formula  space group  system  theory  surface energy σ [J/m^2]
tetragonal Sr₁₆Rh₈Ta₇AsO₄₈  I4/m  (101) surface  r²SCAN  1.67
ZrNb2Fe9  R-3m  (0001) surface  r²SCAN  2.42